{"formula": "Pt–CH2CCH2 bond cleavage in adsorbed Pt(CH2CCH2), giving Pt* + CH2CCH2*, on Pt(111)", "xc": "rev-vdW-DF2", "remark": "this method puts whole depositions too far uphill", "energy change of the surface reaction, each species adsorbed on its own [eV]": 0.27}